{"formula": "rock-salt MnN", "sg": "#225", "xc": "r2SCAN", "average net Bader charge per Mn atom [e]": 1.54, "average net Bader charge per N atom [e]": -1.54}
{"formula": "chalcopyrite In0.5Al0.5As", "xc": "r2SCAN+rVV10", "average net Bader charge per In atom [e]": 0.84, "average net Bader charge per Al atom [e]": 2.08, "average net Bader charge per As atom [e]": -1.46}
{"formula": "Fe4Pt5Zn", "sg": "#123", "xc": "r2SCAN", "average net Bader charge per Fe atom [e]": 0.80, "average net Bader charge per Pt atom [e]": -0.76, "average net Bader charge per Zn atom [e]": 0.61}
{"formula": "Ni3Se4", "sg": "#2", "xc": "r2SCAN", "average net Bader charge per Ni atom [e]": 0.53, "average net Bader charge per Se atom [e]": -0.40}